We ran rev-vdW-DF2 on NH2NH* on CH2CHCH2-precovered Ru(0001), 2.9 CH2CHCH2 nm⁻² (surface cell area 1.02 nm²) and found that its smallest bond length between N of the adsorbate and Ru of the surface is 2.13 Å, its intramolecular N–H bond length of the adsorbed species is 1.03 Å and its N-N bond length of the adsorbed species is 1.45 Å.